Formula, Space group, System, Theory, Result
ordered Mg0.5Zn0.5O(10-10) surface, "R-3m, #166", 4.3 Å thick film, DFT (r2SCAN), specific surface energy 2.17 J/m2
thortveitite-type indium digermanate(110) surface, -, 5.2 Å thick film, PBE0@PBE, E_vac − E_CBM 5.11 eV
ordered In0.5Al0.25Ga0.25P0.75As0.25, "Pmm2, #25", -, DFT-LDA, average volume per atom 22.8 Å3/atom
ordered Hf0.5Zr0.5Si0.5Ge0.5O4, "I-4, #82", -, GW (G₀W₀@PBE), calculated bandgap energy 5.95 eV
K2S3, Cmc21, "(100) surface, 14.3 Å film", PBE0@PBE, E_vac − E_CBM 2.64 eV
CdI2-type MgI2, P-3m1, "sheet, 3 layers", HSE06@PBE, E_vac − E_CBM 2.42 eV
cubic zinc monosulfide, -, "neutral H interstitial, calculated in a cell of 32 atoms", DFT (PBEsol), maximum change in position of a host atom 0.578 Å
SnSi2Ge3(11-20) surface, "P3m1, #156", H-capped slab of thickness 4.1 Å, DFT (PBEsol), E_vac − E_CBM 3.03 eV